Calculated properties

crystal & space group & system & theory & remark & result \\
\hline
a shorted capacitor of tetragonal (P4mm) BaTiO3 (001) between SrO-ended SrRuO3(001) electrodes & - & 17 cation planes thick, ending in TiO2, at -3% biaxial strain, cubic perovskite SrRuO3 strained to fit the film, abrupt single-domain model & r2SCAN+rVV10 & not checked against measurements; carriers spilled into the film in r2SCAN+rVV10, so barriers and fields reflect a pinned band edge, not the interface & out-of-plane zero-field polarization of the structure in the film's middle 42.4 μC/cm² \\
beta-silicon nitride & P63/m & nearest-neighbor H_i–Si_N pair, charge-state-specific ground-state geometry & HSE06 & the pair may not be bound; not checked against measurements & lowest principal value of the elastic dipole (positive if it expands the crystal) (charge +2, Fermi level at the valence band top) 7.3 eV; middle principal value of the elastic dipole (positive if it expands the crystal) (charge +2, Fermi level at the valence band top) 38.7 eV; highest principal value of the elastic dipole (positive if it expands the crystal) (charge +2, Fermi level at the valence band top) 38.7 eV \\